{"compound": "tetragonal Nb₄MoFe", "space_group": "P4/mmm, No. 123", "method": "r2SCAN", "calculated band gap [eV]": 0.0}
{"compound": "rhombohedral CdPdF₆", "space_group": "R3̄, No. 148", "method": "GW (G₀W₀@r2SCAN)", "calculated band gap [eV]": 5.1}
{"compound": "monoclinic CsNpV₂O₈", "space_group": "C2/m, No. 12", "method": "r2SCAN", "calculated band gap [eV]": 0.8}
{"compound": "Sr2IrNbO6", "space_group": "C2/m", "method": "HSE06", "calculated band gap [eV]": 2.7}
{"compound": "orthorhombic Rb₂Au₂SeS", "space_group": "Amm2, No. 38", "method": "HSE06", "calculated band gap [eV]": 2.8}
{"compound": "monoclinic Rb₂KUF₆", "space_group": "P2₁/c, No. 14", "method": "HSE06", "calculated band gap [eV]": 1.6}
{"compound": "BaTiTeO6", "space_group": "P-31c", "method": "HSE06", "calculated band gap [eV]": 4.3}
{"compound": "monoclinic La₂ScSb₃", "space_group": "C2/m, No. 12", "method": "HSE06", "calculated band gap [eV]": 0.0}
{"compound": "rhombohedral Na₂TlAsBr₆", "space_group": "R3, No. 146", "method": "HSE06", "calculated band gap [eV]": 2.9}
{"compound": "cubic BaIrAl₃", "space_group": "Pm3̄m, No. 221", "method": "r2SCAN", "calculated band gap [eV]": 0.0}
{"compound": "HgMnTiI6", "space_group": "P312", "method": "HSE06", "calculated band gap [eV]": 0.2}
{"compound": "tetragonal BaSr₃S₄", "space_group": "P4/mmm, No. 123", "method": "r2SCAN+rVV10", "calculated band gap [eV]": 2.7}
{"compound": "monoclinic Sr₂IrP", "space_group": "P2₁/m, No. 11", "method": "r2SCAN+rVV10", "calculated band gap [eV]": 0.0}
{"compound": "beta-TiBr3", "space_group": "P63/mcm", "method": "HSE06", "calculated band gap [eV]": 2.4}
{"compound": "tetragonal Rb₂ClF₆", "space_group": "I4/mmm, No. 139", "method": "HSE06", "calculated band gap [eV]": 2.0}
{"compound": "monoclinic SrIn(PO₄)₂", "space_group": "C2/m, No. 12", "method": "HSE06", "calculated band gap [eV]": 0.0}
{"compound": "trigonal KAgTeBr₆", "space_group": "P312, No. 149", "method": "HSE06", "calculated band gap [eV]": 2.9}
{"compound": "hexagonal YCuPb", "space_group": "P6₃mc, No. 186", "method": "r2SCAN", "calculated band gap [eV]": 0.0}
{"compound": "tetragonal Ca₂Pt₃AlSi₄", "space_group": "P4̄m2, No. 115", "method": "r2SCAN", "calculated band gap [eV]": 0.0}
{"compound": "rhombohedral KAcS₂", "space_group": "R3̄m, No. 166", "method": "HSE06", "calculated band gap [eV]": 3.8}
{"compound": "tetragonal Lu₂Ge₂O₇", "method": "GW (G₀W₀@r2SCAN)", "calculated band gap [eV]": 6.5}
{"compound": "triclinic Sr₅W₂N₇", "space_group": "P1̄, No. 2", "method": "HSE06", "calculated band gap [eV]": 2.1}
{"compound": "rhombohedral Tl₃MnIn₃Br₈", "space_group": "R3̄m, No. 166", "method": "HSE06", "calculated band gap [eV]": 2.4}
{"compound": "rhombohedral Sr₂NAt", "space_group": "R3̄m, No. 166", "method": "HSE06", "calculated band gap [eV]": 2.5}
{"compound": "tetragonal Tl₄OsO₅", "space_group": "I4, No. 79", "method": "HSE06", "calculated band gap [eV]": 1.4}
{"compound": "RbKSiSe2S", "space_group": "C2/m", "method": "r2SCAN+rVV10", "calculated band gap [eV]": 2.8}
{"compound": "orthorhombic ZnGa₂O₄", "space_group": "Imma, No. 74", "method": "HSE06", "calculated band gap [eV]": 3.4}
{"compound": "Mg3Te4O11", "space_group": "P-1", "method": "r2SCAN", "calculated band gap [eV]": 3.4}
{"compound": "rhombohedral Na₃PtSc₃O₈", "space_group": "R3̄m, No. 166", "method": "HSE06", "calculated band gap [eV]": 3.8}
{"compound": "monoclinic Rb₂CmO₃", "space_group": "C2/m, No. 12", "method": "HSE06", "calculated band gap [eV]": 0.5}
{"compound": "monoclinic Sc₆Pt₅Al", "space_group": "P2/m, No. 10", "method": "r2SCAN", "calculated band gap [eV]": 0.0}
{"compound": "orthorhombic Cr₂TeSe₂", "space_group": "Immm, No. 71", "method": "HSE06", "calculated band gap [eV]": 0.0}